We ran r2SCAN+rVV10 on the P21/c monoclinic phase of ZrO2 with Al dopants at 12.5% of cation sites and charge-neutralizing O vacancies at 3.12% of sites (clamped to the polar phase's (001) plane at 0% biaxial strain, in its own lowest orientation, one quasi-random Zr28Al4O62 cell) and found that its mean Z* of Al is 3.43 e, its mean Z* of Zr is 5.17 e and its mean Z* of O is -2.56 e.